Simulation summary

PBE predicts that a (101̄0)-oriented surface of magnesium zinc oxide (Mg₅ZnO₆) (space group P31m) (thickness t = 9.9 Å) has a mean distance to the nearest neighbour of 1.950 Å, a distance between the film's outermost nuclei of 8.301 Å and a shortest distance between two atoms of 1.904 Å. PBEsol predicts that a (101̄0)-oriented surface of tungsten nitride (WN) (space group P6₃/mmc) (thickness t = 4.9 Å) has a density of states within about 0.2 eV of the Fermi level of 0.414 states/eV per atom. As measured, Al2O3 (amorphous) has an electron affinity of 3 eV. HSE06@PBE predicts that an alpha-Al₂O₃(0001) slab (space group R3̄c) (thickness t = 4.4 Å) has an electron affinity of 1.89 eV. PBE predicts that a Mo substitutional on Zr (MoZr) in AuBe5-type ZrNi₅ (space group F4̄3m) (1/4 substitution) has a lattice constant a of 6.662 Å, a mean distance from the doped site to its 16 nearest neighbours of 2.739 Å and a change in volume per atom of -1.880 %. PBEsol gives a Pt₂GeSi(010) slab (space group P2₁/m) (thickness t = 5.5 Å) a mean distance to the nearest neighbour of 2.405 Å, a distance between the film's outermost nuclei of 3.836 Å and a shortest distance between two atoms of 2.355 Å. PBEsol gives titanium aluminum silicide (Ti₄Al₃Si₅) (space group Cm) a density of states within about 0.4 eV of the Fermi level of 0.443 states/eV per atom, a shear modulus (Hill average) of 100.2 GPa, a Young's modulus (Hill average) of 238.6 GPa, a highest zone-centre vibration of the computed cell of 441.9 cm⁻¹, an energy of mixing from TiSi2 and TiAl2 in the Cmcm structure of -9.367 meV/atom and a Poisson's ratio (Hill average) of 0.191. Measurements on Si0.5Ge0.5 (alloy, amorphous) find an optical gap of 1.43 eV (film, hydrogenated a-Si,Ge:H, about 50 at.% Ge, magnetron sputtered, Tauc plot). HSE06 predicts that a zinc-blende SiGe(110) slab (4.0 Å thick hydrogen-passivated film) has a theoretical band gap of 2.90 eV. When SiC (phase not stated) is measured, the formation enthalpy is -65.3 kJ/mol, or -0.338 eV/atom (298 K, marked uncertain). r2SCAN+D4 predicts that 2H-SiC (space group P63mc) (remark: doubtful: it includes the strain energy of another functional's geometry) has a formation energy of -0.38 eV per atom. PBEsol gives a Hf substitutional on Zr (HfZr) in zirconium molybdenum nitride (ZrMoN₂) (space group P3m1) (1/9 substitution) a density of states within about 0.4 eV of the Fermi level of 0.521 states/eV per atom. PBEsol predicts that the (11-20) surface of ZrWC2 (space group P-6m2) (4.6 Å film) has a mean distance to the nearest neighbour of 2.077 Å, a distance between the film's outermost nuclei of 3.178 Å and a shortest distance between two atoms of 1.980 Å. PBE gives a (100)-oriented surface of Cu₃Al₄ intermetallic (space group C2/m) (thickness t = 13.1 Å) a surface energy of 1.02 J/m². PBEsol gives a neutral C vacancy defect (VC) (site 1 of 2) in Pb₄C₃Ge (space group P4̄m2) (cell size N_atoms = 32) a density of states within about 0.4 eV of the Fermi level of 0.261 states/eV per atom.